Calculations on the KCuO(110) surface [#139] with r2SCAN+rVV10 yield a surface energy γ of 0.37 J m⁻².
With r2SCAN, we obtain for the Ir₃Si(001) surface [#140] a surface energy γ of 2.79 J m⁻².
With r2SCAN, we obtain for the RhInSn(100) surface [#139] a surface energy γ of 0.96 J m⁻².
Calculations on the HfAu(110) surface [#129] with PBE yield a surface energy γ of 1.45 J m⁻².